Simulation summary

Formula	Symmetry	Case	Theory	Remark	Result
Ga2InLuN4	I-4	-	mBEEF	-	calculated minimum direct energy gap 2.034 eV
AgAuV10	C2/m	-	DFT-PBEsol	-	crystal density 8.292 g cm⁻³; average nearest-neighbour interatomic distance 2.508 Å; length of lattice vector a 6.133 Å; unit-cell parameter b 8.678 Å; unit cell dimension c 6.314 Å; β angle of the conventional unit cell 104.0 deg
BaO3Ta	Pm-3m	-	rMS-RPBEl	-	density of electronic states g(E) within roughly 0.4 eV on either side of the Fermi level 0.238 states/eV per atom
Al2Ga2P3Sb	R3m	-	DFT (LDA)	doubtful: the gap is so narrow that the bands may be crossed or inverted	calculated minimum direct energy gap 0.089 eV
CaMgAl	P-62m	-	DFT (LDA)	doubtful	density of electronic states g(E) within roughly 0.2 eV on either side of the Fermi level 0.545 states/eV per atom
Al3BaZn	I-4m2	-	DFT-HSE06	-	C33 95.30 GPa; C44 49.60 GPa; Poisson's ratio (Voigt–Reuss–Hill average) 0.195; polycrystalline P-wave velocity 5.103 km/s; polycrystalline transverse sound velocity 3.140 km/s; Debye temperature from elastic wave velocities 361.9 K
antifluorite lithium oxide	-	+0.8% biaxial strain in the (110) plane	AM05	-	E_strained − E_unstrained 0.509 meV/atom; average in-plane stress (σxx + σyy)/2 (tensile > 0) 1.457 GPa
CdMg2Te4Zn	Cm	+0.75% uniaxial strain along [010]	DFT-r2SCAN	-	average volume per atom 32.9 Å3/atom
Al2NP	P3m1	+0.8% biaxial strain in the (11-20) plane	DFT (LDA)	-	calculated band gap 0.00 eV
MnNi3S4	P-43m	-2.25% biaxial strain in the (110) plane, other dimensions held	DFT-r2SCAN	-	density of electronic states g(E) within roughly 0.2 eV on either side of the Fermi level 0.561 states/eV per atom; E_strained − E_unstrained 9.591 meV/atom; average in-plane stress (σxx + σyy)/2 (tensile > 0) -4.264 GPa
Al3Ti4	P6/mmm	+3% shear strain between [1-100] and [0001]	HISS	-	lowest q = 0 optical phonon frequency ν_opt (minus sign if imaginary) 153.5 1/cm
AlAs4In4P	Imm2	+1% uniaxial strain along [100]	DFT-HSE06	-	longest As–X distance (X = first-shell neighbor) 2.642 Å; mean transverse normal strain -0.267 %
M-type lutetium tantalate	-	-	PET-OMAD-S (machine-learned potential)	-	modulus of rigidity (Hill average) 63.88 GPa; Hill Young's modulus EH 166.1 GPa; Poisson's ratio (Voigt–Reuss–Hill average) 0.300; polycrystalline P-wave velocity 4.765 km/s; polycrystalline transverse sound velocity 2.547 km/s; Debye temperature from elastic wave velocities 372.0 K
PdAuAgIn	Pmmm	on the lattice of PdAuCuIn	BLYP	-	density of electronic states g(E) within roughly 0.2 eV on either side of the Fermi level 0.391 states/eV per atom; Fermi-surface average of vF 7.806 10⁵ m/s
AlCuMg	Imma	at 10 GPa	EAM (force field)	-	average volume per atom 15.2 Å3/atom
Sc2NiTl	P4/mmm	-	DFT-r2SCAN	-	crystal density 7.626 g cm⁻³; average nearest-neighbour interatomic distance 2.848 Å; length of lattice vector a 3.261 Å; unit cell dimension c 7.229 Å; average of the 12 shortest interatomic distances from the Tl site 3.167 Å
GaOSc2Ti	P4/mmm	-	TM	-	density of electronic states g(E) within roughly 0.2 eV on either side of the Fermi level 0.656 states/eV per atom; near-EF spin polarization -6.24 %; largest atomic spin magnetic moment 0.331 μ_B
Rh3SbZn2	P-3m1	-	DFT-r2SCAN	-	length of lattice vector a 4.341 Å; unit cell dimension c 5.334 Å; crystal density 10.71 g cm⁻³; average nearest-neighbour interatomic distance 2.590 Å
LiYOSe	R3m	-	DFT (LDA)	doubtful: the cell is unstable against strain in DFT	C11 138.5 GPa; C12 72.80 GPa; C13 32.93 GPa; C33 50.72 GPa; C44 11.17 GPa
Rb4OCl2	I4/mmm	-	DFT-PBEsol	doubtful	harmonic average of the effective mass of holes over crystal directions 1.083 mₑ
Cd4Se3SnTe2	R3m	-	DFT-PBEsol	-	lowest q = 0 optical phonon frequency ν_opt (minus sign if imaginary) 36.39 1/cm
Cs2NbO4Rb	I-42m	-	SevenNet-0 (machine-learned potential)	without LO-TO splitting	highest phonon wavenumber at q = 0 (without LO–TO splitting) 773 1/cm
Pd3Se5Sn	R3	-	optB86b-vdW	doubtful: it includes the strain energy of another functional's geometry	formation enthalpy -0.31 eV atom⁻¹
CHf2Ti2	P-3m1	-	PBEsol+DMFT	-	highest long-lived on-site d-electron moment in the paramagnetic (PM) phase 0.165 μ_B; instantaneous d-shell moment (maximum over sites) 1.690 μ_B; QP mass enhancement 1.175